DFT results

## amorphous In-Ga-Zn oxide (In:Ga:Zn = 3:2:1), O atom (bonded to 3 Ga; 3.56 Å from the defect) at an O vacancy (charge 0; the missing O was bonded to 3 In; nearest metals In at 1.7 Å, In at 2.0 Å, In at 2.3 Å, Ga at 3.0 Å and Ga at 3.5 Å)
DFT-r2SCAN results
remark: not checked against measurements; a learned potential made the glass; with the core hole its sign may differ
ΔE_B(O 1s, initial state) with respect to the pristine-film O average: 0.76 eV
initial-state oxygen 1s core-electron binding energy minus that of the same atom without the defect: -0.01 eV

## amorphous GaZnO_x (Ga/Zn = 5/1), O atom (bonded to 2 Ga and 1 Zn; 3.23 Å from the defect) at an O vacancy holding two H (charge +2; as one H on metal and a hydroxyl; the missing O was bonded to 3 Ga; nearest metals Ga at 1.8 Å, Ga at 2.0 Å, Ga at 2.2 Å, Ga at 3.1 Å and Zn at 3.6 Å)
DFT-r2SCAN results
remark: not checked against measurements; a learned potential made the glass; without the cell's charged background, about 0.2 eV higher per unit of positive charge; with the core hole its sign may differ
ΔE_B(O 1s, initial state) with respect to the pristine-film O average: 0.22 eV
initial-state oxygen 1s core-electron binding energy minus that of the same atom without the defect: -0.04 eV

## amorphous Ga-Zn oxide (Ga:Zn = 1:5), O atom (bonded to 4 Zn; 3.04 Å from the defect) at interstitial H (charge -1; as H on metal; nearest metals Zn at 1.7 Å, Zn at 1.7 Å, Zn at 2.2 Å, Zn at 2.8 Å and Zn at 3.4 Å)
DFT-r2SCAN results
remark: not checked against measurements; a learned potential made the glass; usually not the lowest form at this charge; without the cell's charged background, about 0.2 eV higher per unit of positive charge; with the core hole its sign may differ
ΔE_B(O 1s, initial state) with respect to the pristine-film O average: -0.44 eV
initial-state oxygen 1s core-electron binding energy minus that of the same atom without the defect: 0.13 eV

## amorphous InZnO_x (In/Zn = 2/1), O atom (bonded to 1 In and 2 Zn; to 2 In and 2 Zn without the defect; 2.26 Å from the defect) at interstitial H (charge -1; as a hydroxyl; nearest metals Zn at 2.3 Å, In at 2.5 Å, In at 2.7 Å, In at 2.8 Å and In at 2.9 Å)
DFT-r2SCAN results
remark: not checked against measurements; a learned potential made the glass; it may ionize in a larger cell; metals trap two of the electrons, and in HSE06 such forms are almost never as stable as charge +1; without the cell's charged background, about 0.2 eV higher per unit of positive charge; with the core hole its sign may differ
ΔE_B(O 1s, initial state) with respect to the pristine-film O average: -0.39 eV
initial-state oxygen 1s core-electron binding energy minus that of the same atom without the defect: -0.53 eV

## amorphous In-Ga oxide (In:Ga = 1:1), O atom (bonded to 3 In and 1 Ga; 2.48 Å from the defect) at an O vacancy holding one H (charge -1; as H on metal; the missing O was bonded to 3 In and 1 Ga; nearest metals Ga at 1.9 Å, In at 2.4 Å, In at 2.6 Å, In at 2.7 Å and In at 3.1 Å)
DFT-r2SCAN results
remark: not checked against measurements; a learned potential made the glass; it may ionize in a larger cell; metals trap two of the electrons, and in HSE06 such forms are almost never as stable as charge +1; includes a lasting rearrangement of the glass; without the cell's charged background, about 0.2 eV higher per unit of positive charge; with the core hole its sign may differ
ΔE_B(O 1s, initial state) with respect to the pristine-film O average: 0.34 eV
initial-state oxygen 1s core-electron binding energy minus that of the same atom without the defect: 0.24 eV

## amorphous In-Ga-Zn-O (In:Ga:Zn = 2:1:1), O atom (bonded to 2 In and 1 Ga; 3.34 Å from the defect) at an O vacancy (charge +2; the missing O was bonded to 1 In and 2 Ga; nearest metals Ga at 1.7 Å, Ga at 2.2 Å, In at 2.3 Å, Zn at 3.1 Å and In at 3.3 Å)
DFT-r2SCAN results
remark: not checked against measurements; a learned potential made the glass; includes a lasting rearrangement of the glass; without the cell's charged background, about 0.2 eV higher per unit of positive charge; with the core hole its sign may differ
ΔE_B(O 1s, initial state) with respect to the pristine-film O average: -0.22 eV
initial-state oxygen 1s core-electron binding energy minus that of the same atom without the defect: 0.05 eV

## amorphous InGaO_x (In/Ga = 1/5), O atom (bonded to 1 In and 2 Ga; 3.40 Å from the defect) at an O vacancy holding two H (charge +2; as one H on metal and a hydroxyl; the missing O was bonded to 1 In and 2 Ga; nearest metals Ga at 1.8 Å, Ga at 1.9 Å, In at 2.3 Å, Ga at 3.1 Å and Ga at 3.3 Å)
DFT-r2SCAN results
remark: not checked against measurements; a learned potential made the glass; without the cell's charged background, about 0.2 eV higher per unit of positive charge; with the core hole its sign may differ
ΔE_B(O 1s, initial state) with respect to the pristine-film O average: -0.09 eV
initial-state oxygen 1s core-electron binding energy minus that of the same atom without the defect: 0.09 eV

## amorphous form of InGaZnO₄, O atom (bonded to 1 In and 2 Ga; 2.96 Å from the defect) at an O vacancy holding one H (charge -1; as H on metal; the missing O was bonded to 1 In, 2 Ga and 1 Zn; nearest metals Zn at 1.9 Å, Ga at 1.9 Å, In at 2.5 Å, Ga at 2.9 Å and Ga at 3.1 Å)
DFT-r2SCAN results
remark: not checked against measurements; a learned potential made the glass; it may ionize in a larger cell; metals trap two of the electrons, and in HSE06 such forms are almost never as stable as charge +1; includes a lasting rearrangement of the glass; without the cell's charged background, about 0.2 eV higher per unit of positive charge; with the core hole its sign may differ
ΔE_B(O 1s, initial state) with respect to the pristine-film O average: 0.68 eV
initial-state oxygen 1s core-electron binding energy minus that of the same atom without the defect: 0.16 eV

## amorphous Ga-Zn oxide (Ga:Zn = 1:1), O atom (bonded to 3 Ga; 2.90 Å from the defect) at an O vacancy (charge +2; the missing O was bonded to 2 Ga and 1 Zn; nearest metals Zn at 2.0 Å, Ga at 2.2 Å, Ga at 2.9 Å, Zn at 3.3 Å and Ga at 3.5 Å)
DFT-r2SCAN results
remark: not checked against measurements; a learned potential made the glass; without the cell's charged background, about 0.2 eV higher per unit of positive charge; with the core hole its sign may differ
ΔE_B(O 1s, initial state) with respect to the pristine-film O average: 0.89 eV
initial-state oxygen 1s core-electron binding energy minus that of the same atom without the defect: 0.26 eV

## amorphous In-Ga oxide (In:Ga = 2:1), O atom (bonded to 4 In; 3.44 Å from the defect) at an O vacancy (charge 0; the missing O was bonded to 1 In and 2 Ga; nearest metals In at 1.5 Å, Ga at 1.9 Å, In at 3.2 Å, Ga at 3.2 Å and Ga at 3.4 Å)
DFT-r2SCAN results
remark: not checked against measurements; a learned potential made the glass; includes a lasting rearrangement of the glass; with the core hole its sign may differ
ΔE_B(O 1s, initial state) with respect to the pristine-film O average: 0.31 eV
initial-state oxygen 1s core-electron binding energy minus that of the same atom without the defect: -0.09 eV

## amorphous GaZnO_x (Ga/Zn = 2/1), O atom (bonded to 2 Ga and 1 Zn; 3.89 Å from the defect) at an O vacancy (charge +2; the missing O was bonded to 2 Ga and 1 Zn; nearest metals Zn at 2.6 Å, Zn at 3.0 Å, Ga at 3.1 Å, Ga at 3.2 Å and Ga at 3.6 Å)
DFT-r2SCAN results
remark: not checked against measurements; a learned potential made the glass; without the cell's charged background, about 0.2 eV higher per unit of positive charge; with the core hole its sign may differ
ΔE_B(O 1s, initial state) with respect to the pristine-film O average: 0.19 eV
initial-state oxygen 1s core-electron binding energy minus that of the same atom without the defect: -0.06 eV

## amorphous GaZnO_x (Ga/Zn = 1/2), O atom (bonded to 1 Ga and 3 Zn; 3.19 Å from the defect) at an O vacancy holding one H (charge +1; as H on metal; the missing O was bonded to 4 Zn; nearest metals Zn at 1.7 Å, Zn at 2.0 Å, Zn at 2.2 Å, Zn at 2.7 Å and Zn at 3.2 Å)
DFT-r2SCAN results
remark: not checked against measurements; a learned potential made the glass; without the cell's charged background, about 0.2 eV higher per unit of positive charge; with the core hole its sign may differ
ΔE_B(O 1s, initial state) with respect to the pristine-film O average: 0.27 eV
initial-state oxygen 1s core-electron binding energy minus that of the same atom without the defect: 0.08 eV